DFT results

quartz (SiO2) (space group P3221, no. 154), nearest-neighbor V_Si–Li_i pair by r²SCAN (remark: the host may rearrange around v_Si–Li_i(0)) → binding energy Eb ((V_Si–Li_i)^0 formed from V_Si^- + Li_i^+, positive means attraction) 2.53 eV
Si, nearest-neighbor N_Si–Ni_i pair by r²SCAN (remark: the host may rearrange around N_Si–Ni_i(-1)) → binding energy Eb ((N_Si–Ni_i)^- formed from N_Si^- + Ni_i^0, positive means attraction) 0.95 eV